First-principles data

L21 MnNi₂Sb by r2SCAN => largest atomic moment 3.86 μB, magnetisation 0.92 T, size of the spin polarisation at Fermi level 20 %, lead of parallel spins over the best other order 8 meV per magnetic atom; vs experiment: saturation moment per atom = 0.88 μB (L2_1)
Eu₂H₂S (space group P3̄m1, trigonal) by r2SCAN => largest atomic moment 6.58 μB, magnetisation 1.72 T, size of the spin polarisation at Fermi level 100 %, lead of parallel spins over the best other order 26 meV per magnetic atom
ThUGa6 (space group Fm-3m) by PBE => largest atomic moment 2.12 μB, magnetisation 0.18 T, size of the spin polarisation at Fermi level 16 %, lead of parallel spins over the best other order 71 meV per magnetic atom
Ga₂Be₅Cu₂Ni₃ (space group I4mm, tetragonal) by r2SCAN => largest atomic moment 0.09 μB, magnetisation 0.01 T, size of the spin polarisation at Fermi level 5 %